Computed values

We ran PBEsol on Sr2SnO4 (Pbam, no. 55) and found that its lowest ω_opt(Γ) (< 0 if imaginary) is 89.59 cm^-1, its average κL at 300 K is 8.039 W m-1 K-1 and its mean phonon thermal conductivity κph at 300 K, excluding phonon-isotope scattering is 8.090 W m-1 K-1.
When Zn2HfSnO6 (R3, no. 146) is calculated with SevenNet-0+D3(BJ) (machine-learned potential), the lowest ω_opt(Γ) (< 0 if imaginary) is 105.1 cm^-1.
When Ga4Al2PSb5 (P3m1, no. 156) is calculated with PET-OMat-S (machine-learned potential), the lowest ω_opt(Γ) (< 0 if imaginary) is 28.99 cm^-1.
We ran PBEsol on Ag2BiGaO4 (P-3m1, no. 164) and found that its lowest ω_opt(Γ) (< 0 if imaginary) is 24.37 cm^-1.
We ran r2SCAN on SnC (P3m1, no. 156) ((0001)-plane biaxial strain: +0.8%) and found that its lowest ω_opt(Γ) (< 0 if imaginary) is 37.93 cm^-1.
We ran r2SCAN on Cu2HgSiSTe2Se (Cm, no. 8) and found that its lowest ω_opt(Γ) (< 0 if imaginary) is 22.38 cm^-1.
When alpha-Zn2V2O7 (C2/c, no. 15) (uniaxial [001] strain of -0.5%) is calculated with r2SCAN, the lowest ω_opt(Γ) (< 0 if imaginary) is 72.95 cm^-1, the mean high-frequency relative permittivity is 4.151 and the mean long-wavelength refractive index is 2.037.
We ran PBEsol on ilmenite CoVO3 (R-3, no. 148) (remark: doubtful) and found that its lowest ω_opt(Γ) (< 0 if imaginary) is 169.0 cm^-1.
When Bi3SbSe3Te3 (R3m) is calculated with PET-MAD-S 1.6+D3(BJ) (machine-learned potential), the lowest ω_opt(Γ) (< 0 if imaginary) is 17.15 cm^-1.
When TlF (P4/nmm, no. 129) (at a pressure of 0.5 GPa) is calculated with LDA, the lowest ω_opt(Γ) (< 0 if imaginary) is 41.28 cm^-1.
When MgHg4O5 (I4/m) (on the lattice of MgCd4O5) is calculated with PBEsol, the lowest ω_opt(Γ) (< 0 if imaginary) is 60.99 cm^-1.
When Au2B (P63/mmc, no. 194) is calculated with HSE06, the lowest ω_opt(Γ) (< 0 if imaginary) is 40.97 cm^-1.
When D019 Ni3Sn is calculated with LDA, the lowest ω_opt(Γ) (< 0 if imaginary) is 103.0 cm^-1.
We ran r2SCAN on Cd4SeTe3 (P3m1) and found that its lowest ω_opt(Γ) (< 0 if imaginary) is 24.02 cm^-1, its average κL at 300 K is 4.292 W m-1 K-1, its lattice contribution to the thermal conductivity normal to the c axis at 300 K is 4.396 W m-1 K-1, its c-axis κ_lat at 300 K is 4.082 W m-1 K-1 and its mean phonon thermal conductivity κph at 300 K, excluding phonon-isotope scattering is 4.342 W m-1 K-1.
When B4P2AsSb (Amm2, no. 38) is calculated with PBEsol, the lowest ω_opt(Γ) (< 0 if imaginary) is 113.1 cm^-1.
When MoWO5 (Amm2, no. 38) is calculated with PBEsol, the lowest ω_opt(Γ) (< 0 if imaginary) is 88.31 cm^-1, the electron-phonon coupling constant λ is 0.260 and the electronic mean free path at T = 300 K is 12.11 nm.
When VSnS3Se (P3m1) is calculated with r2SCAN+D3(BJ), the lowest ω_opt(Γ) (< 0 if imaginary) is -64.70 cm^-1.
We ran HSE06 on TiNi5 (Cmmm) and found that its lowest ω_opt(Γ) (< 0 if imaginary) is 175.2 cm^-1.
We ran HSE06 on HgNi (Pm-3m) (-2.25% biaxial strain in the (001) plane, other dimensions held) and found that its lowest ω_opt(Γ) (< 0 if imaginary) is 197.7 cm^-1.
We ran r2SCAN on Co3Si2 (R-3m) and found that its lowest ω_opt(Γ) (< 0 if imaginary) is 134.5 cm^-1.
When ordered Sc0.5Ga0.5N (Pmmn, no. 59) is calculated with r2SCAN, the lowest ω_opt(Γ) (< 0 if imaginary) is -69.98 cm^-1.
We ran MACE-MPA-0 (machine-learned potential) on CoCu2Sn2 (P3m1, no. 156) (at a pressure of 16 GPa) and found that its lowest ω_opt(Γ) (< 0 if imaginary) is 109.2 cm^-1.
We ran PET-MAD-S 1.6 (machine-learned potential) on Au3In (Pmmn, no. 59) (uniaxial ε_[001] = -3%, ε⊥ = 0) and found that its lowest ω_opt(Γ) (< 0 if imaginary) is 44.60 cm^-1.
We ran MACE-MPA-0 (machine-learned potential) on CrMo3Ru2 (R-3m, no. 166) ((11-20)-plane biaxial strain: +2.4%) and found that its lowest ω_opt(Γ) (< 0 if imaginary) is 66.17 cm^-1.